Simulation summary

MgSiO3 (amorphous), reaction Mg-O + HF → Mg-F + H-O of one molecule with one Mg-O bond, at one 2.02 Å bond picked for a low product, with the attacked Mg bonded to 5 O, and the leaving O to 1 Si and 2 Mg at angles of 91° and 137° to the bond, at the transition state; r²SCAN+rVV10 (remark: a learned potential made the glass; other bonds change too; a higher saddle may lie on the way); Bader effective charge of the Mg being attacked: 1.71 e; QTAIM charge of the leaving O atom: -1.59 e; Bader charge of the fluorine from the molecule: -0.80 e; Bader charge q(H) of the transferred atom: 0.71 e